First-principles data

Ti3MoSi2C6 [C2] by PET-OMAD-S (machine-learned potential) (remark: without LO-TO splitting) -> ω_max(Γ) 736 cm-1
La2Ti2O7 [Cmc21], neutral F interstitial, 44-atom cell, from the pure elements by PBE -> formation energy E_f -0.64 eV